{"formula": "trigonal Au₃Bi₃In₂Sn", "sg": "P3m1", "xc": "SevenNet-0 (machine-learned potential)", "volume [Å³ per atom]": 27.7}